Simulation summary

## ZrPt5Ag2 (I4/mmm)
DFT-r2SCAN results
calculated band-gap energy: 0.00 eV